1. Ga2AlAs3 (R3): DFT-PBE average electron effective mass 0.04 mₑ